DFT results

With r2SCAN meta-GGA, we obtain for a Zn atom (bonded to 4 O; 3.12 Å from the defect) at an O vacancy (charge 0; the missing O was bonded to 1 Ga and 3 Zn; nearest metals Ga at 1.6 Å, Zn at 1.8 Å, Zn at 1.8 Å, Zn at 3.1 Å and Ga at 3.4 Å) in amorphous InGaZnO4 (cooled at 3 K/ps) (remark: such values missed their lab check; a learned potential made the glass) a quadrupole coupling C_Q of ⁶⁷Zn of -27.7 MHz and a field-gradient asymmetry η of 0.57.